[DFT (PBEsol)] NiAs-type IrSb: Debye temperature from elastic wave velocities = 274.6 K